Computed values

r²SCAN on HSE06 geometries run on 4H-SiC, nearest-neighbor Hᵢ–Mg(Si) pair, 4H structure, spin-1 center with net charge +1, k site of the Si sublattice, roughly Cs symmetry (remark: such values missed their lab check; not corrected for spin contamination; values under 150 MHz may be the supercell's) finished: axial ZFS D_SS from the spin-spin interaction alone = 1376 MHz, magnitude of the zero-field splitting parameter E (spin-spin contribution only) = 131 MHz
r²SCAN on HSE06 geometries run on MgO (Fm-3m), N on O's site, charge +1, spin 1, about D3d symmetry (remark: such values missed their lab check; not corrected for spin contamination) finished: axial ZFS D_SS from the spin-spin interaction alone = 34460 MHz, magnitude of the zero-field splitting parameter E (spin-spin contribution only) = 0.00 MHz